Simulation summary

With r2SCAN+U, we obtain for RbK2CrF6 in No. 225 a maximum local magnetic moment of 2.40 μ_B, a volume magnetization μ_0M of 0.19 T and a magnetic energy difference ΔE = E_other − E_FM (lowest-energy other order) of 0.0 meV per magnetic atom.
With r2SCAN+rVV10, we obtain for Rb2AgFeCl6 in No. 12 a maximum local magnetic moment of 3.92 μ_B, a volume magnetization μ_0M of 0.00 T and a magnetic energy difference ΔE = E_other − E_FM (lowest-energy other order) of -55 meV per magnetic atom.
With r2SCAN+rVV10, we obtain for MnRhGe in No. 62 a maximum local magnetic moment of 3.86 μ_B, a volume magnetization μ_0M of 1.03 T, an abs(P(E_F)) of 1 % and a magnetic energy difference ΔE = E_other − E_FM (lowest-energy other order) of 31 meV per magnetic atom.
With r2SCAN+rVV10, we obtain for Cs2NaUBr6 in Fm-3m (remark: the magnetic order is undecided) a maximum local magnetic moment of 2.75 μ_B, a volume magnetization μ_0M of 0.09 T and a magnetic energy difference ΔE = E_other − E_FM (lowest-energy other order) of 0.0 meV per magnetic atom.